First-principles data

the aqueous reaction CH3C(O)OOH + SiF(OH)2(CH3) → CH3COOH + SiF(OH)2(OCH3), undissociated molecules at 1 mol/L in pure water, no explicit solvent / r2SCAN-D4/SMD//B3LYP-D4 (remark: checked against only a few measurements) / reaction Gibbs energy Δ<sub>r</sub>G at 25 °C -312.1 kJ/mol
a (001) superlattice of anatase TiO2 and SnO2, 2 and 1 cation planes in turn, stress-free, space group I41/amd, the ideal anatase cell's axes a ≤ b / GGA-PBEsol (remark: the same calculation in PBEsol on the r2SCAN+rVV10 structure missed its lab check) / ε<sub>∞</sub> along a 5.86 / ion-clamped dielectric constant along b 5.86 / high-frequency dielectric constant along c 5.46
amorphous In-Ga oxide (In:Ga = 2:1), In atom (bonded to 6 O; 3.74 Å from the defect) at an O vacancy holding two H (charge 0; as two H on metals; the missing O was bonded to 2 In and 1 Ga; nearest metals Ga at 1.9 Å, In at 2.0 Å, In at 2.1 Å, In at 3.4 Å and In at 3.8 Å) / LAK on r2SCAN geometries (remark: such values missed their lab check, which had only other elements; a learned potential made the glass; the structure isn't a minimum in HSE06; includes a lasting rearrangement of the glass; the sign means little, as η is near 1) / C_Q (e²qQ/h) of ¹¹⁵In 285 MHz
4H-silicon carbide, Ga incorporated on the Si sublattice neighboring Ga incorporated on the Si sublattice, 4H polytype, charge -1, spin 1/2, on the hexagonal site of Si and the hexagonal site of Si, about Cs symmetry, nucleus: Si with 4 C at 1.82 to 1.90 Å, 1.82 Å from the atom with the most spin / DD-PBE0 on HSE06 geometries / net spin within the atom's Voronoi cell 0.003 electrons
O<sub>2</sub> adsorbed on the clean α-Al<sub>2</sub>O<sub>3</sub>(1-102) surface, molecularly adsorbed at 0.82 per nm² / r2SCAN+rVV10 / shortest adsorbate–surface O–Al distance 2.29 Å / maximum change in O–O bond length upon adsorption 0.000 Å
diffusion of the interstitial C along the coincidence interface of tetragonal MoSi2(110) with Ta-terminated WC-type TaN(0001), matched at 4:9 surface cells, rotated by 0.1°, TaN strained by 2.8% and 2.5% / GGA-PBEsol (remark: the same calculation in r2SCAN missed its lab check; an idealized interface) / migration energy along [-111] 1.91 eV / migration energy in the plane, orthogonal to [-111] 2.10 eV / lowest activation energy for migration along the boundary minus that in the bulk 1.51 eV / migration barrier in the easiest direction minus the bulk's, plus the segregation energy -2.43 eV
Hf(NH)Br<sub>3</sub> adsorbed on the Hf/N-terminated HfN(100) surface / rev-vdW-DF2 (remark: this method missed its lab check) / formation energy taking Hf(s), HBr(g), NH<sub>3</sub>(g) and H<sub>2</sub>(g) as the reference states -9.15 eV
freestanding (001)-oriented Hf<sub>0.5</sub>Zr<sub>0.5</sub>O<sub>2</sub> thin film 6 cation layers thick, cut from the ferroelectric orthorhombic Pca2_1 phase, c polar axis, Hf and Zr ordered in alternate planes, 1×2 lateral cell, 2 pairs of OH⁻ (positive face) and H⁺ (negative face), 2 Ga at Hf sites plus 1 O vacancy per 53 Å² cell, dopants in the surface cation layer of the negative face / r2SCAN+rVV10 (remark: not checked against measurements; includes a lasting rearrangement of the host) / mean Δ bond vector, doped vs undoped, cation layer 1 from the positive end of the polarization 0.00 Å / mean Δ bond vector, doped vs undoped, cation layer 2 from the positive end of the polarization 0.01 Å / mean Δ bond vector, doped vs undoped, cation layer 3 from the positive end of the polarization 0.02 Å / mean Δ bond vector, doped vs undoped, cation layer 4 from the positive end of the polarization 0.06 Å / mean Δ bond vector, doped vs undoped, cation layer 5 from the positive end of the polarization 0.19 Å / mean Δ bond vector, doped vs undoped, cation layer 6 from the positive end of the polarization 0.67 Å
amorphous Ga-Zn oxide (Ga:Zn = 5:1), O atom (bonded to 3 Ga at 1.84 to 1.92 Å), defect-free, quenched sample 4 / HSE06 on r2SCAN geometries (remark: such values missed their lab check; a learned potential made the glass) / electric quadrupole coupling constant C_Q of the O-17 nucleus 6.40 MHz
monoclinic HfO<sub>2</sub>(001) hydroxylated to 7.6 bridged OH groups/nm², surface Hf atom (bonded to 6 O, and to N of the adsorbate; 1.1 Å below the adsorbate-free surface's top heavy atom) beside intact adsorbed NH3, surface concentration Γ = 0.95 nm⁻² / r2SCAN+rVV10 / minimum Hf–O bond length 2.00 Å / largest bond length d(Hf–O) 2.25 Å / distance from surface Hf to the bonded N atom of the adsorbate 2.37 Å
amorphous In-Ga-Zn oxide (In:Ga:Zn = 1:2:1), Ga atom (bonded to 5 O; 3.76 Å from the defect) at an O vacancy (charge 0; the missing O was bonded to 1 In and 2 Ga; nearest metals Ga at 1.4 Å, Ga at 1.5 Å, In at 3.3 Å, In at 3.4 Å and Ga at 3.5 Å) / HSE06 on r2SCAN geometries (remark: such values missed their lab check; a learned potential made the glass; includes a lasting rearrangement of the glass; the sign means little, as η is near 1) / ⁷¹Ga quadrupolar coupling constant C_Q -23.8 MHz
Ge(110) surface with H termination, reaction Cl(g) + H* → HCl(g) (abstraction by a radical) at a surface Ge atom, cell cross-section 1.36 nm² parallel to the surface / HSE06-D3(BJ)//r2SCAN+rVV10 with a CCSD(T) cluster correction (remark: not checked against measurements) / ΔE<sub>rxn</sub> from the separated reactants to the separated products -1.28 eV / reaction energy to the adsorbed product state, referenced to the separated reactants, before desorption -1.45 eV / E<sub>des</sub> (product) 0.17 eV